Simulation summary

| Crystal | System | Theory | Remark | Result |
|---|---|---|---|---|
| amorphous Al$_2$O$_3$ with 7.2 OH/nm² | reaction SiH3Cl → SiH3* + Cl* (with one of the surface's OH pulled off it and onto the Si in the product's settled form, so that the unit has no bond to the surface), cell footprint 1.11 nm², gas pressure set to 10 Pa | transition-state theory on optB88-vdW//r2SCAN+rVV10 | r2SCAN+rVV10 missed its lab check on sticking probabilities; a lower path may exist; includes a surface proton's move; one patch of a glass that a learned potential made; the slab has a lower form; with estimated vibrations | log10 of the forward rate constant from the adsorbed state (s⁻¹) at 250 °C 0.5 |
| β-Si3N4(0001) with 6.0 OH and 6.0 NH per nm², carrying the product of O-H* + Mo(MeCp)(CO)2(NO) → O-Mo(CO)2(NO)* + MeCpH | reaction Mo(CO)2(NO)* + H2 → MoH(CO)2(NO)* + H* (with that H on an atom that held the fragment), 1.50 nm² cell, gas at 10 Pa | transition-state theory on rev-vdW-DF2//r2SCAN+rVV10 | not checked against measurements; the precursor's own reaction is doubtful; the slab has a lower form; with estimated vibrations | log10 of the forward rate constant from the adsorbed state (s⁻¹) at 250 °C 3.3 |
| clean Mo(110) surface | reaction MoO2Cl2 → MoO2Cl* + Cl* at a full inhibitor layer of CF3C2H4SH (bound by CF3C2H4SH → C3H4SF3* + ½ H2; 5.9 per nm²), less one molecule per cell,, cell footprint 1.54 nm², gas pressure set to 10 Pa | transition-state theory on rev-vdW-DF2//r2SCAN+rVV10 | not checked against measurements; from a constrained structure, not a true saddle; the rate leaves out the wait in a deeper state, so may be far too fast; the reference layer relaxed to a lower form; the top may be a constrained point on the way into the layer; the top of the way in, as none of the reaction's own was located; with estimated vibrations | log10 of the forward rate constant from the adsorbed state (s⁻¹) at 400 °C 6.2 |
| amorphous SiO$_2$ with 4.1 OH/nm² | reaction O-[C10H23Si]* + HfCl4 → O-HfCl3* + [C10H23Si]Cl at a full inhibitor layer of (dimethylamino)dimethyl(octyl)silane (bound by SiMe2(nOct)(NMe2) + H* → SiC10H23* + C2H7N; 2.8 per nm²), cell footprint 1.45 nm², gas pressure set to 10 Pa | transition-state theory on optB88-vdW//r2SCAN+rVV10 | not checked against measurements; an unconfirmed saddle; one patch of a glass that a learned potential made; the slab has a lower form; with estimated vibrations | log10 of the forward rate constant from the adsorbed state (s⁻¹) at 250 °C -10.6 |
| a-HfO$_2$ with 6.7 F/nm² | reaction Hf(MeCp)2Me(OMe) → Hf(MeCp)2(OMe)* + Me* (Hf(MeCp)2Me(OMe) = methoxo(methyl)bis(methylcyclopentadienyl)hafnium), cell footprint 1.19 nm², gas pressure set to 10 Pa | transition-state theory on optB88-vdW//r2SCAN+rVV10 | r2SCAN+rVV10 missed its lab check on sticking probabilities; a lower path may exist; crowded by its periodic images; one patch of a glass that a learned potential made; the slab has a lower form | log10 of the forward rate constant from the adsorbed state (s⁻¹) at 250 °C 4.6 |
| W(110), with half a layer of O in threefold hollows (2×1) | reaction MoCl5 → MoCl4* + Cl* at a full inhibitor layer of (dimethylamino)trimethylsilane (bound by SiMe3(NMe2) → SiC3H9* + C2H6N*; 1.2 per nm²), less one molecule per cell,, 1.70 nm² cell, gas at 10 Pa | transition-state theory on rev-vdW-DF2//r2SCAN+rVV10 | not checked against measurements; from a constrained structure, not a true saddle; with estimated vibrations | log10 of the forward rate constant from the adsorbed state (s⁻¹) at 400 °C 8.2 |
| clean Cu(111) surface | reaction Co(CO)3(NO) → Co(CO)2(NO)* + CO* at a full inhibitor layer of butanethiol (bound by BuSH → C4H9S* + ½ H2; 6.1 per nm²), less one molecule per cell,, cell footprint 1.48 nm², gas pressure set to 10 Pa | transition-state theory on rev-vdW-DF2//r2SCAN+rVV10 | not checked against measurements; from a constrained structure, not a true saddle; the inhibitors move aside, over an unknown barrier; the top may be a constrained point on the way into the layer; with estimated vibrations | log10 of the forward rate constant from the adsorbed state (s⁻¹) at 250 °C -4.5 |
| bare Ru(0001) | reaction Ru(tmm)(CO)3 → C7H5O3Ru* + H* (by C-H scission; Ru(tmm)(CO)3 = tricarbonyl(trimethylenemethane)ruthenium) at a full inhibitor layer of butylsilane (bound by SiH3(nBu) → SiC4H10* + H2; 6.3 per nm²), 1.57 nm² cell, gas at 10 Pa | transition-state theory on rev-vdW-DF2//r2SCAN+rVV10 | not checked against measurements; a surface atom is drawn up, over an unknown barrier; from a constrained structure, not a true saddle; the reference layer relaxed to a lower form; with estimated vibrations | log10 of the forward rate constant from the adsorbed state (s⁻¹) at 250 °C -68.0 |
| bare TiN(100) slab | reaction [C2H6N]* + Ru(EtCp)(NC4H4) → EtCp* + [C2H6N]Ru(NC4H4) (Ru(EtCp)(NC4H4) = (ethylcyclopentadienyl)(pyrrolyl)ruthenium) at a full inhibitor layer of bis(dimethylamino)dimethylsilane (bound by SiMe2(NMe2)2 → SiC4H12N* + C2H6N*; 1.1 per nm²), cell footprint 1.78 nm², gas pressure set to 10 Pa | transition-state theory on optB88-vdW//r2SCAN+rVV10 | not checked against measurements; from a constrained structure, not a true saddle; its electronic state is in doubt; with estimated vibrations | log10 of the forward rate constant from the adsorbed state (s⁻¹) at 250 °C -22.9 |
| rutile SnO$_2$(110) bearing 4.7 on-top (terminal) OH and 4.7 bridging OH per square nanometre | reaction O-[C3H9Si]* + HfCl4 → O-HfCl3* + [C3H9Si]Cl at a full inhibitor layer of (dimethylamino)trimethylsilane (bound by SiMe3(NMe2) + H* → SiC3H9* + C2H7N; 2.3 per nm²), less one molecule per cell,, cell footprint 1.29 nm², gas pressure set to 10 Pa | transition-state theory on optB88-vdW//r2SCAN+rVV10 | not checked against measurements; from a constrained structure, not a true saddle; sensitive to the slab's thickness; with estimated vibrations | log10 of the forward rate constant from the adsorbed state (s⁻¹) at 250 °C -12.1 |
| Si0.5Ge0.5(100), with OH on each dimer's Si and H on its Ge, on alternate sides of the row | reaction Ge-H* + MoO2Cl2 → Ge-(MoO2Cl2·H)*, 1.22 nm² cell, gas at 10 Pa | transition-state theory on rev-vdW-DF2//r2SCAN+rVV10 | this method missed its lab check on sticking probabilities; a lower, reacted state exists; one random arrangement of the alloy; with estimated vibrations | log10 of the forward rate constant from the adsorbed state (s⁻¹) at 250 °C 7.7 |
| amorphous Ta$_2$O$_5$ with 4.7 OH/nm² after O-H* + Mo(C$_6$H$_6$)$_2$ → O-Mo(C$_6$H$_6$)(C$_6$H$_6$·H)* | reaction Mo(C6H6)(C6H6·H)* + H2 → MoH(C6H6)(C6H6·H)* + H* (with that H on an atom that held the fragment), cell footprint 1.27 nm², gas pressure set to 10 Pa | transition-state theory on ωB97M-V//r2SCAN+rVV10 | not checked against measurements; a lower path may exist; one patch of a glass that a learned potential made; the slab has a lower form; with estimated vibrations | log10 of the forward rate constant from the adsorbed state (s⁻¹) at 250 °C -1.2 |
| OH-terminated wz-CoO(0001), 5.7 bridge-bonded OH per nm², a model for cobalt's native oxide | reaction O-H* + Hf(NO3)4 → O-Hf(NO3)3* + HNO3, cell footprint 1.40 nm², gas pressure set to 10 Pa | transition-state theory on rev-vdW-DF2//r2SCAN+rVV10 | this method missed its lab check on sticking probabilities; a lower path may exist; includes a rearrangement of the surface; the adsorbed molecule has a nearly broken bond; this method nearly closes the oxide's gap; with estimated vibrations | log10 of the forward rate constant from the adsorbed state (s⁻¹) at 250 °C -0.2 |
| hexagonal La$_2$O$_3$(0001) surface with a hydroxyl density of 10.0 OH/nm² | reaction O-H* + Hf(NMe2)4 → O-Hf(NMe2)3* + HNMe2 (Hf(NMe2)4 = tetrakis(dimethylamido)hafnium) at a full inhibitor layer of aniline (bound by aniline + OH* → C6H6N* + H2O; 3.3 per nm²), less one molecule per cell,, cell footprint 1.20 nm², gas pressure set to 10 Pa | transition-state theory on rev-vdW-DF2//r2SCAN+rVV10 | not checked against measurements; the slab has a lower form; the surface has many forms, and lower ones may exist; with estimated vibrations | log10 of the forward rate constant from the adsorbed state (s⁻¹) at 250 °C -2.3 |
| (OH + H)/Si(100)-(2×1) (1 OH and 1 H per dimer, all OH on the same side of the row) | reaction Si-H* + Ru(tmm)(CO)3 → Si-Ru(CO)3(tmm·H)* (Ru(tmm)(CO)3 = tricarbonyl(trimethylenemethane)ruthenium), cell footprint 1.18 nm², gas pressure set to 10 Pa | transition-state theory on HSE06-D3(BJ)//r2SCAN+rVV10 | r2SCAN+rVV10 missed its lab check on sticking probabilities; from a constrained structure, not a true saddle; with estimated vibrations | log10 of the forward rate constant from the adsorbed state (s⁻¹) at 250 °C -3.1 |
| (0001)-oriented AlN (uppermost Al sites ¾ NH$_2$, ¼ NH$_3$) with N-bound MoOCl$_3$ left by HCl elimination between MoOCl$_4$ and a surface N-H group | reaction MoOCl3* + H2 → MoHCl3(OH)*, cell footprint 1.00 nm², gas pressure set to 10 Pa | transition-state theory on optB88-vdW//r2SCAN+rVV10 | not checked against measurements; the polar slab has an unscreened field; the precursor's own reaction is doubtful; with estimated vibrations | log10 of the forward rate constant from the adsorbed state (s⁻¹) at 250 °C -8.1 |